DFT results

Task: estimate the r2SCAN+U result for the zinc nickel zirconium oxide ZnNiZrO5 in Cc.
Answer: density 5.92 g/cm³ and energy above competing phases 154 meV/atom

Q: What does a fit to the RPA's screening (on r2SCAN's bands) give for B1 magnesium monosulfide?
A: The inverse range of the screening is 1.28 Å⁻¹.

Q: What does r2SCAN give for the cobalt manganese selenide Co4MnSe8 in F-43m?
A: The largest atomic moment is 3.73 μB, the magnetisation is 0.14 T, the size of the spin polarisation at Fermi level is 100 % and the lead of parallel spins over the best other order is 42 meV per magnetic atom.

Q: What does r2SCAN give for the Li-Y compound LiY in Pm-3m?
A: The volume is 26 Å³/atom.

Task: estimate the r2SCAN+U result for the copper oxide Cu5O4 in C2/m.
Answer: calculated least direct gap 1.06 eV

Task: estimate the r2SCAN result for Al(AsF6)F2 in P-1.
Answer: density 3.32 g/cm³, energy above competing phases 1 meV/atom and cohesive energy 4.23 eV/atom

Q: What does r2SCAN give for the calcium platinum gallium oxide CaPtGa2O5 in Pmmm?
A: The density is 6.44 g/cm³, the energy above competing phases is 292 meV/atom, the cohesive energy is 4.82 eV/atom and the states at Fermi level is 0.25 per eV per atom.

Task: estimate the r2SCAN result for the (10-10) facet of strontium scandium sulfide SrSc12S19 in P63/mmc.
Answer: surface energy 0.6 J/m2

Q: What does r2SCAN give for Ruddlesden–Popper Sr3Ti2O7?
A: The magnetic moment is 0.0 μB/atom.

Q: What does HSE06 give for K2Ba4Hf4RuOsO18 in P2/m?
A: The calculated band gap is 1.5 eV.

Task: estimate the the RPA on formation and cohesion (on r2SCAN's orbitals) result for Pd6In5 in Immm.
Answer: cohesive energy by the RPA 3.58 eV per atom

Q: What does r2SCAN+rVV10 give for BiSbSe4 in P-1?
A: The magnetic moment is 0.0 μB/atom.